Computed values

LDA run on Al5P2As2Sb in R3m, no. 160 finished: formation energy = -0.45 eV per atom
HSE06 run on HgZn3TeSe3 in Pm, no. 6 finished: formation energy = -0.66 eV per atom
r2SCAN run on HfAu2In intermetallic in P4/mmm, no. 123 finished: formation energy = -0.38 eV per atom
PBEsol run on MoIn4 intermetallic in Im-3m, no. 229 finished: formation energy = 0.03 eV per atom
rev-vdW-DF2 run on Lu4InGaN6 (lutetium indium gallium nitride) in P2/m, no. 10 (remark: doubtful: it includes the strain energy of another functional's geometry) finished: formation energy = -1.33 eV per atom
r2SCAN run on GeZr2O6 in Cm finished: formation energy = -2.92 eV per atom
PET-OMat-S (machine-learned potential) run on Ga2AlPSb2 in Imm2, no. 44 finished: formation energy = -0.23 eV per atom
LDA run on NiAs-type chromium(II) selenide (remark: not the ground state) finished: formation energy = -0.15 eV per atom
r2SCAN+D3(BJ)-ATM run on NaBiZr2O6 (sodium bismuth zirconium oxide) in R3, no. 146 finished: formation energy = -2.85 eV per atom
PBEsol run on SrCaSc4O8 (strontium calcium scandium oxide) in F-43m, no. 216 finished: formation energy = -3.43 eV per atom
BEEF-vdW run on NiAgC4N4 in Cmcm (remark: doubtful: it relaxed to a cell whose proportions differ from the given one's by over 8%) finished: formation energy = 0.47 eV per atom
rVV10 run on ScBi3Se6 (scandium bismuth selenide) in R3m, no. 160 finished: formation energy = -0.68 eV per atom
PET-OMat-S (machine-learned potential) run on Mg2Zn3Se3TeS in Cm, no. 8 finished: formation energy = -0.86 eV per atom
MACE-MPA-0 (machine-learned potential) run on BaCdOSe in P6_3mc, no. 186 finished: formation energy = -1.71 eV per atom
r2SCAN+D3(BJ)-ATM run on MgGa2SnN4 (magnesium gallium tin nitride) in I-42m, no. 121 finished: formation energy = -0.57 eV per atom
PBEsol run on La3YGePTe2 in Pm, no. 6 finished: formation energy = -1.45 eV per atom
HSE06 run on NiPdZn2As2 (nickel palladium zinc arsenide) in P-4m2, no. 115 finished: formation energy = -0.36 eV per atom
HSE06 run on MnIrCo4 intermetallic in F-43m, no. 216 finished: formation energy = -0.11 eV per atom
MACE-MPA-0 (machine-learned potential) run on Sc2ZnAl3 intermetallic in Pmm2, no. 25 finished: formation energy = -0.46 eV per atom
MACE-MPA-0 (machine-learned potential) run on TaNbPd2 in P4/mmm finished: formation energy = -0.31 eV per atom
LAK run on Ru4Al3Sn intermetallic in Pmmm, no. 47 finished: formation energy = -0.56 eV per atom
r2SCAN-L run on Cu3Co intermetallic in Pmmm, no. 47 finished: formation energy = 0.13 eV per atom
HSE06 run on Y4HfZrP6 (yttrium hafnium zirconium phosphide) in Cmmm, no. 65 finished: formation energy = -1.70 eV per atom
PET-MAD-S 1.6 (machine-learned potential) run on ZrV5W2 intermetallic in I4/mmm, no. 139 finished: formation energy = 0.05 eV per atom